DFT results

Task: estimate the r2SCAN meta-GGA result for WNb$_{2}$Zr (No. 123).
Answer: volume-normalized absorption cross section of a small nanosphere in water (400–700 nm) 12 μm²/μm³ and volume-normalized absorption cross section of a small nanosphere in water (700–1350 nm) 4.2 μm²/μm³

Task: estimate the r2SCAN meta-GGA result for Ga$_{3}$SrBa (No. 63).
Answer: volume-normalized absorption cross section of a small nanosphere in water (400–700 nm) 19 μm²/μm³ and volume-normalized absorption cross section of a small nanosphere in water (700–1350 nm) 5.4 μm²/μm³

Q: What does r2SCAN meta-GGA give for AlTi4N3 (P63/mmc)?
A: The volume-normalized absorption cross section of a small nanosphere in water (400–700 nm) is 19 μm²/μm³ and the volume-normalized absorption cross section of a small nanosphere in water (700–1350 nm) is 3.7 μm²/μm³.

Task: estimate the r2SCAN meta-GGA result for Y2ScPd (P4/mmm).
Answer: volume-normalized absorption cross section of a small nanosphere in water (400–700 nm) 27 μm²/μm³ and volume-normalized absorption cross section of a small nanosphere in water (700–1350 nm) 5.7 μm²/μm³

Task: estimate the r2SCAN meta-GGA result for PdRhZr$_{6}$ (No. 148).
Answer: volume-normalized absorption cross section of a small nanosphere in water (400–700 nm) 15 μm²/μm³ and volume-normalized absorption cross section of a small nanosphere in water (700–1350 nm) 3.6 μm²/μm³

Task: estimate the r2SCAN meta-GGA result for PdIrLa$_{2}$As$_{2}$O$_{2}$ (No. 115).
Answer: volume-normalized absorption cross section of a small nanosphere in water (400–700 nm) 10 μm²/μm³ and volume-normalized absorption cross section of a small nanosphere in water (700–1350 nm) 16 μm²/μm³

Q: What does r2SCAN meta-GGA give for Ga$_{12}$ZrSc$_{3}$ (No. 123)?
A: The volume-normalized absorption cross section of a small nanosphere in water (400–700 nm) is 10 μm²/μm³ and the volume-normalized absorption cross section of a small nanosphere in water (700–1350 nm) is 4.4 μm²/μm³.

Q: What does r2SCAN+U give for Sr2NiO3Cl (P4/nmm)?
A: The volume-normalized absorption cross section of a small nanosphere in water (400–700 nm) is 9.7 μm²/μm³ and the volume-normalized absorption cross section of a small nanosphere in water (700–1350 nm) is 13 μm²/μm³.

Q: What does r2SCAN meta-GGA give for AlTa$_{5}$P$_{2}$ (No. 140)?
A: The volume-normalized absorption cross section of a small nanosphere in water (400–700 nm) is 13 μm²/μm³ and the volume-normalized absorption cross section of a small nanosphere in water (700–1350 nm) is 5.3 μm²/μm³.

Task: estimate the r2SCAN meta-GGA result for Mn6Ni16As7 (Fm-3m).
Answer: volume-normalized absorption cross section of a small nanosphere in water (400–700 nm) 17 μm²/μm³ and volume-normalized absorption cross section of a small nanosphere in water (700–1350 nm) 5.1 μm²/μm³

Q: What does r2SCAN meta-GGA give for AlZn$_{4}$Au$_{3}$Ca$_{2}$ (No. 115)?
A: The volume-normalized absorption cross section of a small nanosphere in water (400–700 nm) is 25 μm²/μm³ and the volume-normalized absorption cross section of a small nanosphere in water (700–1350 nm) is 3.6 μm²/μm³.

Task: estimate the r2SCAN meta-GGA result for SrRh6Se8 (R-3).
Answer: volume-normalized absorption cross section of a small nanosphere in water (400–700 nm) 18 μm²/μm³ and volume-normalized absorption cross section of a small nanosphere in water (700–1350 nm) 5.5 μm²/μm³

Q: What does r2SCAN meta-GGA give for Ga$_{12}$IrCa$_{2}$ (No. 123)?
A: The volume-normalized absorption cross section of a small nanosphere in water (400–700 nm) is 12 μm²/μm³ and the volume-normalized absorption cross section of a small nanosphere in water (700–1350 nm) is 4.9 μm²/μm³.

Task: estimate the r2SCAN meta-GGA result for ZnTi$_{2}$Hf (No. 123).
Answer: volume-normalized absorption cross section of a small nanosphere in water (400–700 nm) 15 μm²/μm³ and volume-normalized absorption cross section of a small nanosphere in water (700–1350 nm) 4.3 μm²/μm³

Q: What does r2SCAN meta-GGA give for AlGaIrRh (No. 99)?
A: The volume-normalized absorption cross section of a small nanosphere in water (400–700 nm) is 15 μm²/μm³ and the volume-normalized absorption cross section of a small nanosphere in water (700–1350 nm) is 6.8 μm²/μm³.

Q: What does r2SCAN meta-GGA give for AgPdLa$_{2}$ (No. 11)?
A: The volume-normalized absorption cross section of a small nanosphere in water (400–700 nm) is 24 μm²/μm³ and the volume-normalized absorption cross section of a small nanosphere in water (700–1350 nm) is 7.2 μm²/μm³.

Q: What does r2SCAN meta-GGA give for In$_{3}$La$_{2}$Ge$_{2}$ (No. 12)?
A: The volume-normalized absorption cross section of a small nanosphere in water (400–700 nm) is 14 μm²/μm³ and the volume-normalized absorption cross section of a small nanosphere in water (700–1350 nm) is 4.3 μm²/μm³.

Task: estimate the r2SCAN meta-GGA result for Ni2In3 (P-3m1).
Answer: volume-normalized absorption cross section of a small nanosphere in water (400–700 nm) 15 μm²/μm³ and volume-normalized absorption cross section of a small nanosphere in water (700–1350 nm) 6.4 μm²/μm³

Q: What does r2SCAN meta-GGA give for AuRu$_{2}$La$_{3}$ (No. 123)?
A: The volume-normalized absorption cross section of a small nanosphere in water (400–700 nm) is 13 μm²/μm³ and the volume-normalized absorption cross section of a small nanosphere in water (700–1350 nm) is 4.9 μm²/μm³.

Q: What does r2SCAN meta-GGA give for InZn$_{2}$PdSr (No. 44)?
A: The volume-normalized absorption cross section of a small nanosphere in water (400–700 nm) is 29 μm²/μm³ and the volume-normalized absorption cross section of a small nanosphere in water (700–1350 nm) is 3.2 μm²/μm³.

Q: What does r2SCAN meta-GGA give for Nb$_{5}$Ti$_{5}$Si$_{6}$ (No. 38)?
A: The volume-normalized absorption cross section of a small nanosphere in water (400–700 nm) is 13 μm²/μm³ and the volume-normalized absorption cross section of a small nanosphere in water (700–1350 nm) is 4.6 μm²/μm³.

Task: estimate the r2SCAN meta-GGA result for Y2Ni4Al3 (Cmce).
Answer: volume-normalized absorption cross section of a small nanosphere in water (400–700 nm) 19 μm²/μm³ and volume-normalized absorption cross section of a small nanosphere in water (700–1350 nm) 5.6 μm²/μm³

Task: estimate the r2SCAN meta-GGA result for Au$_{4}$Cu$_{2}$Ge (No. 65).
Answer: volume-normalized absorption cross section of a small nanosphere in water (400–700 nm) 21 μm²/μm³ and volume-normalized absorption cross section of a small nanosphere in water (700–1350 nm) 3.5 μm²/μm³

Task: estimate the r2SCAN+rVV10 result for BiGaIn$_{2}$ (No. 11).
Answer: volume-normalized absorption cross section of a small nanosphere in water (400–700 nm) 5.9 μm²/μm³ and volume-normalized absorption cross section of a small nanosphere in water (700–1350 nm) 1.5 μm²/μm³